## reaction Ir(C2H4)2(Cp)* + H* → Ir(C2H4)2* + CpH* on Ir(211)
rev-vdW-DF2 results
remark: this method missed its lab check; an adsorbate's ring lies on the surface, and has nearly left its metal; a lower path, on which other bonds change too, may exist; the path's real top is probably higher; only an estimate, as no saddle converged
barrier height from the separately adsorbed reactants: 1.89 eV

## Ti(N(CH3)2)2Cl2 adsorbed on Si-terminated C54-TiSi2(111) precovered with 7.3 CH3 per nm², 1.36 nm² cell
RPBE//rev-vdW-DF2 results
remark: the same calculation in rev-vdW-DF2 missed its lab check on clean surfaces; the surface itself rearranges; the layer rearranges into a lower form than its reference; an adsorbed state may be short-lived; the layer has a lower arrangement that the search missed; may include a further rebuilding of the surface; it binds differently on the clean surface
shift in adsorption energy vs. the clean surface (positive if weaker): 0.16 eV

## 4H-SiC, B at the C position next to vanadium at the Si position, 4H polytype, charge -1, spin 1/2, on the quasi-cubic site of C and the quasi-cubic site of Si, about Cs symmetry, nucleus: Si with 4 C at 1.86 to 1.89 Å, 3.11 Å from the atom with the most spin, mean of 2 alike
PBEsol on HSE06 geometries results
remark: a mean over unlike nuclei or directions; sensitive to the k-mesh
local spin population from Voronoi analysis: 0.012 electrons

## sapphire (Al2O3), Cu interstitial defect (Cu_i), total magnetization (μB): 1 for q = +2, 0 for q = +1
r²SCAN results
ΔQ (+2/+1): 1.31 amu^½ Å
maximum atomic displacement between charge states +2 and +1: 0.15 angstrom

## reaction Ni(iPr-dad)2(g) + 1/2 Si2Cl6(g) + 3/2 H2(g) → NiSi(s) + 2 CH3C(CH2)NH2(g) + 2 CH2CNH(g) + 3 C2H4(g) + 3 HCl(g), iPr-dad: 1,4-diisopropyl-1,4-diazabutadiene
ωB97M-V with measured sublimation enthalpies and rev-vdW-DF2's formation energy of the solid results
remark: this method missed its lab check
change in enthalpy on reaction, ΔH, at 298 K: 6.40 eV

## polar Pca2₁ ZrO2 with cation-site fractions of 6.25% Sc and 3.12% Mo, stress-free, one Zr29Sc2MoO64 SQS, homogeneous ferroelectric reversal, oxygen shifting across the cation planes via the Pbcm phase
LDA results
remark: the same calculation in r2SCAN+rVV10 missed its lab check; real films switch at far lower fields
E_c,int from the path's maximum slope, forward direction: 14.5 MV/cm
intrinsic coercive field from the maximum slope of the switching path, backward: 14.5 MV/cm

## interstitial H in amorphous InGaZnO4 (cooled at 270 K/ps), mean over sites
DD-PBE0 results
remark: a learned potential made the glass; not checked against measurements; some of its traps are shallow in r2SCAN, and may ionise in a larger cell
(+/−) thermodynamic transition level below the conduction band edge: -0.16 eV
E_c − E(+1/-1), both charge states taken after any downhill hop: -0.14 eV

## gas-phase silylation reaction NbBr5 + SiH2Cl2 → Nb(SiHCl2)Br4 + HBr
PBE0-D3(BJ)//ωB97X-D3(BJ) results
remark: not checked against measurements; an atom bridges the metal and another atom in the product
Δ_rH(298 K): 79.1 kJ/mol

## ordered Mg0.5Zn0.5Se (P-4m2, no. 115), Sb at the Zn position (Sb_Zn), ordered alloy, at the chemical-potential limit that minimizes the defect formation energy, μ_Sb = 0 eV and μ_Zn = -1.18 eV referenced to the elements
r²SCAN+rVV10 with HSE06 band edges results
remark: not checked against measurements
E_form (E_F at midgap): 1.33 eV

## one Al atom on a free-standing octahedral (1T) SnS2 monolayer missing one S atom from the upper face and a nearest S atom from the lower face
r²SCAN+rVV10 results
remark: this method missed its lab check; a lower state that displaces an atom of the sheet isn't counted
depth of the deepest binding site below the free-atom energy (positive if bound): 3.62 eV
energy at the most stable site relative to bulk Al: 0.11 eV

## bare (110) facet of InP, etch step SF4(g) → 2 F (each on 1 In) + SF2 (on 1 P) (SF4 breaking its S-F bond), 1.47 nm^2 surface supercell
rev-vdW-DF2//r²SCAN+rVV10 results
remark: not checked against measurements
reaction energy relative to the separated reactants: -1.58 eV

## ZnS (F-43m, no. 216), In_Zn at the (111) intrinsic stacking fault, charge state +1
PBEsol on r²SCAN geometries results
remark: not checked against measurements
dopant segregation energy at the site closest to the fault plane, taken from the side of the polar fault with the lower dopant energy, negative values meaning segregation is favored: -0.013 eV

## InAl3P4 (P-43m), interstitial W, an ordered alloy, with the pure elements as reservoirs
rev-vdW-DF2 with HSE06 band edges results
remark: a lower state may be missing; not checked against measurements
E_form (E_F at midgap): 4.39 eV
favored charge state for the Fermi level at the gap center: 1 e

## Cu (Fm-3m, no. 225), substitutional Ta-S pair (both on Cu sites), 108-site cell, d = 3.94 Å (sites 3.57 Å apart), no host neighbours in common
r²SCAN results
nearest S–Cu separation: 2.38 angstrom
displacement of S from the ideal lattice site: 0.32 angstrom

## FeF3(01-12), fivefold site, reaction Fe* + F* + SiCl4(g) → FeCl* + SiFCl3(g) at a top Fe atom (originally bonded to 5 F), 1.33 nm^2 surface supercell
r²SCAN+rVV10 results
remark: not checked against measurements; a state may be metastable
reaction energy of the ligand's uptake: -0.64 eV

## Ru(Me-amd)(CO)2 adsorbed on Ru(10-15) precovered with 23.6 B per nm², 1.69 nm² cell, Me-amd: N,N'-dimethylacetamidinate
optB88-vdW//rev-vdW-DF2 results
remark: the same calculation in rev-vdW-DF2 missed its lab check on clean surfaces; the search may have missed a lower arrangement of the layer
formation energy referenced to solid Ru and gas-phase CH4, NH3, H2O and H2: 3.85 eV

## the reaction Rh(EtCp)(cod)* + H* → Rh(cod)* + EtCpH* on Rh(111) precovered with 10.2 H per nm², 1.57 nm² cell, EtCpH: 1-ethylcyclopentadiene, cod: 1,5-cyclooctadiene
harmonic transition-state theory on rev-vdW-DF2 results
remark: this method missed its lab check on clean surfaces' barriers; the barrier may be too high, as the path starts above the reactants' lowest state; the path may rise further; a lower path may have been missed; only an estimate, as no saddle converged; may be too fast, as any rise to the separated fragments isn't counted
log10 of the forward rate constant in site⁻¹ s⁻¹ at 200 °C and unit coverages: 0.0
log10 of the forward rate constant in site⁻¹ s⁻¹ at 300 °C and unit coverages: 2.3
log10 of the forward rate constant in site⁻¹ s⁻¹ at 400 °C and unit coverages: 3.9

## fluorinated wurtzite ZnO(10-10), with 11.9 F per nm², C atom (bonded to O and 2 C; one of 2 alike) of intact adsorbed hexafluoroacetylacetone (enol), coverage 0.75 per nm²
PBEsol ΔSCF on r²SCAN+rVV10 geometries results
remark: its lab check passed, but had no case like this; the surface is metastable, as it has a lower form; at best metastable, as a reacted form is lower; a bond of the surface opens; less sure, as electrons probably drifted into a level that the hole pulls down
E_B(C 1s) (adsorbate-free surface E_vac = 0, calibrated to one experimental line): 294.09 eV

## (10-14) surface of CoCl2 with one extra CoCl2 unit, reaction Co* + 2 Cl* + NMe3(g) → CoCl2(NMe3)(g) at the added Co atom (originally bonded to 4 Cl), 1.49 nm^2 surface supercell
rev-vdW-DF2//r²SCAN+rVV10 results
remark: not checked against measurements
ΔE_overall per atom removed: -0.03 eV

## CuAl2 (I4/mcm, no. 140), (101) cleavage, C16-type, Al/Al cleavage, interplanar distance 1.20 Å at the cut
RPBE on rescaled r²SCAN geometries results
remark: not checked against measurements
relaxed W_sep (1×1 cell, total for the two surfaces): 1.992 J m⁻²
sum of the unrelaxed surface energies of the two cleavage faces (γ_1 + γ_2): 2.09 J m⁻²
σ_max of the rigid traction–separation curve (estimated at the r²SCAN peak position): 14.1 GPa

## amorphous HfO2 slab, bare before O was replaced by 2 Cl at 5.0 per nm², recoil ejection of HfCl4 from the surface, HfCl4 with its bridging ligands kicked collectively along the outward normal, 1 Hf–O + 1 Hf–Cl + 1 Cl–Hf bonds to the surface, Hf depth 1.94 Å below the top atom, cell area 1.19 nm², 0 K
r²SCAN molecular dynamics results
remark: not checked against measurements; may be off, as the trajectory didn't conserve energy well; a learned potential made the glass; the threshold for a recoil of one of its atoms alone could be quite different
threshold energy for recoil ejection: 2.49 eV
threshold recoil energy divided by the unrelaxed removal energy: 0.64

## O vacancy with 2 N in place of 2 O beside it near the interface of amorphous HfO2 on monolayer MoS2, at a depth of 1.1 Å in amorphous HfO2 from interface 1
HSE06+D3(BJ) results
remark: one site in one model; a metastable level; involves a charge at which two N have bonded as N2 or its anion; the defect moves or rebonds away from this site; includes a wider rearrangement of the stack; this method missed its lab check
(+6/+5) charge transition level above the VBM of monolayer MoS2: 1.66 eV
(+5/+4) charge transition level above the VBM of monolayer MoS2: 1.44 eV

## bare monoclinic-phase ZrO2 (-111) substrate, surface Zr atom (bonded to 6 O, and to Br of the adsorbate; 1.3 Å below the adsorbate-free surface's top heavy atom; one of 3 alike) beside reacted SiBr4 (split into Br3Si (on O and Zr) and Br (on Zr)), coverage = 0.75/nm2
r²SCAN ΔSCF on r²SCAN+rVV10 geometries results
remark: its lab check passed, but had no case like this; other products may be lower; less sure for a transition metal in a compound
zirconium 3d5/2 core-electron binding energy shift (ΔCEBE) from the same level in the substrate: -0.03 eV
Zr 3d5/2 BE shift from the substrate line (initial-state part only): 0.01 eV
final-state term of ΔE_B(Zr 3d5/2) relative to the substrate peak: -0.04 eV

## InP (F-43m) with Mn replacing 3.12% of the In atoms (6.1×10²⁰ cm⁻³), neutral dopant array, unrelaxed cell (undoped r2SCAN+rVV10 lattice), site symmetry -43m, SOC off
LAK on r²SCAN geometries results
remark: not checked against measurements
cell volume times rms matrix element of the dopant potential between valence states separated by 0.53 Å⁻¹ and lying 0.23 eV from the band edge: 120 eV Å³